Simulation summary

gaseous MoO(NH2), name: amidooxomolybdenum / CCSD(T)//ωB97X-D3(BJ) (remark: not checked against measurements) / vertical ionization energy 7.72 eV / adiabatic ionization energy 7.66 eV / vertical electron affinity 0.85 eV / adiabatic electron affinity 0.95 eV / anion vertical detachment energy 0.91 eV
gaseous SbMe2(NCO)⁻, doublet, anion of: (isocyanato)dimethylantimony / ωB97X-D3(BJ) / Hirshfeld charge on the Sb atom 0.09 e / Hirshfeld charge on each methyl ligand -0.17 e / Hirshfeld charge on the isocyanato ligand -0.75 e / Hirshfeld spin population on the Sb atom 0.78 / Hirshfeld spin population on each methyl ligand 0.05 / Hirshfeld spin population on the isocyanato ligand 0.12
the gas-phase protolysis NbF5 + CH3OH → Nb(CH3O)F4 + HF / ωB97X-D3(BJ) / activation entropy at 298 K and 1 bar (from separated reactants, singlet path) -154.6 J/(mol K) / zero-point contribution to the activation enthalpy (from separated reactants, singlet path) -3.1 kJ/mol
gas-phase dissociation AlMe2I → AlMe2 + I / r2SCAN-D4//ωB97X-D3(BJ) (remark: not checked against measurements) / bond dissociation energy at 0 K 3.70 eV
amorphous InGaZnO4 of low density (4.75 g/cm³), O atom (bonded to 1 Ga and 2 Zn at 1.80 to 2.10 Å), defect-free, quenched sample 2 / HSE06 on r2SCAN geometries (remark: such values missed their lab check; a learned potential made the glass) / quadrupole coupling C_Q of ¹⁷O 4.63 MHz
amorphous ternary oxide containing indium and zinc in a mole ratio of 1 to 3, O atom (bonded to 4 Zn; 3.45 Å from the defect) at an O vacancy (charge 0; the missing O was bonded to 4 Zn; nearest metals Zn at 1.5 Å, Zn at 1.9 Å, Zn at 2.2 Å, Zn at 2.3 Å and Zn at 3.3 Å) / r²SCAN (remark: not checked against measurements; a learned potential made the glass; includes a lasting rearrangement of the glass; with the core hole its sign may differ) / initial-state O 1s binding-energy shift (relative to its element's mean in the defect-free film) 0.19 eV / initial-state O 1s binding-energy shift (relative to the same atom without the defect) 0.13 eV
Ge-Si bond oxidation in an aqueous medium with HO2⁻ as the oxidant (SiGe represented by a Ge(GeH3)(SiH3)(OH)-SiH3 cluster), stepwise oxidative pathway, 1 M etchant, 3 added explicit waters / ωB97M-V/SMD//B3LYP-D4 (remark: this method missed its lab check) / Gibbs energy of the product complex relative to the separated reactants (25 °C) -445.1 kJ/mol
wurtzite AlN with Sr on 4.17% of the cation sites and Ti on 4.17% of the cation sites, stress-free, one quasi-random Al44Sr2Ti2N48 cell / r²SCAN / longitudinal sound speed along c at open circuit 10.28 km/s
single copper adatom on copper (111) with aluminum on a quarter of the top-layer lattice sites / transition-state theory on RPBE with r2SCAN+rVV10's prefactor (remark: not checked against measurements; the added element's arrangement is assumed; only a scale, as the barrier is under 3 kT) / rate per path of hopping in the easiest direction (100 °C) 1.5e+11 s⁻¹ / rate per path of hopping in the easiest direction (250 °C) 3.2e+11 s⁻¹ / rate per path of hopping in the easiest direction (400 °C) 4.8e+11 s⁻¹
gaseous Co(SiCl3)⁺, quartet, rearranged, cation of: (trichlorosilyl)cobalt / ωB97X-D3(BJ) (remark: a ground state's spin is unsure) / zero-point energy 0.172 eV / lowest harmonic wavenumber 72 cm-1 / highest harmonic wavenumber 682 cm-1
amorphous hydrogenated silicon carbonitride (a-SiCN:H) containing 39 at.% hydrogen (Si36N22C28H54 model), reaction Si-H + H2 → Si-H + H2 of one molecule with one Si-H bond, at one 1.49 Å bond picked for a low transition state, with the attacked Si bonded to 1 H, 2 N and 1 C, and the leaving H to 1 Si, at the transition state / r2SCAN+rVV10 (remark: the glass is a bond-switching model; other bonds change too) / Bader charge of the attacked Si 2.78 e / Bader charge of the leaving H 0.00 e / Bader charge of the molecule's attacking H -0.67 e / Bader charge of the transferred H -0.02 e
splitting of chemisorbed C2H4 into adsorbed CH2CH and a hydrogen adatom on Si-terminated C54-type TiSi2(111) / rev-vdW-DF2 / C-H distance in the transition state (breaking bond) 1.69 Å / magnitude of the transition state's imaginary frequency (rigid slab) 905 cm-1 / net Bader charge on the adsorbate in the transition state -1.53 e / zero-point correction to the forward barrier -0.15 eV
NiSi (space group Pnma), unsupported (100) film with a thickness of 3.07 nm, made, slab of 48 atomic planes cleaved to leave Si 0.87 Å above the underlying Ni plane on each face, conduction along [010] at 300 K / PBEsol on rescaled r2SCAN geometries (remark: not checked against measurements) / ballistic conductance per width (Fermi level shifted by -0.2 eV) 20.7 G₀/nm / ballistic conductance per width (Fermi level shifted by -0.1 eV) 20.5 G₀/nm / ballistic conductance per width (Fermi level shifted by +0.1 eV) 20.5 G₀/nm / ballistic conductance per width (Fermi level shifted by +0.2 eV) 19.3 G₀/nm
gas-phase reaction CH3OH → CH3 + OH / a collision-limit estimate on PBE0-D3(BJ) with Lindemann falloff (remark: not checked against measurements) / log10 of an upper bound on the rate constant in s⁻¹ (300 °C, in 100 Pa of N2) -19.4
a-SiO2 slab with a surface OH concentration of 4.1 per nm², reaction O-H* + SiH2I2 → O-SiHI2* + H2 (first ligand exchange), 1.45 nm² supercell / rev-vdW-DF2//r2SCAN+rVV10 (remark: not checked against measurements; one patch of a glass that a learned potential made) / adsorption energy before reaction (negative if bound) -0.73 eV / reaction energy (from the separated reactants to the separated products) -1.17 eV / reaction energy (from the separated reactants to the separated products, at the best site found) -1.36 eV / reaction energy (from the separated reactants to the adsorbed products, before desorption) -1.25 eV / desorption energy of the gaseous product 0.08 eV
bcc molybdenum (110) junction containing 3.6 oxygen atoms per square nanometre at the interface, stack order bottom → top, close-packed rows ∥ / r2SCAN + Landauer transport (remark: this method missed its lab check on sharp joins of pure metals; an idealized interface) / specific resistance 0.379 fΩ m² / mean electron reflection probability 30.5 % / Landauer conductance per area 0.8044 ×10¹⁵ S/m²